First-principles data

Within r2SCAN+rVV10, the band of the in-plane vibration of H bonded to three Ru (mixed with the up-and-down vibration of H bonded to three Ru; the higher in wavenumber of 2 such; 3 modes per cell) at the reacting site after the step SiH3* → SiH2* + H* (earlier: SiH4 dissociates at its bond to H) on bare Ru(0001) (1.0 nm² cell) (remark: other bonds also changed, which the equation doesn't show; the product may have lower forms) is found to have a fraction of the band's vibrational character from the assigned motion of 76 %.